(11-20) trigonal SrMgAu2Ge2 surface [P-3m1], t_film = 6.6 Å
functional: PBEsol
calculated E_gap: 0.0 eV

tetragonal Sc3Rh2Ag [P4/mmm]
functional: r2SCAN+D3(BJ)-ATM
calculated E_gap: 0.0 eV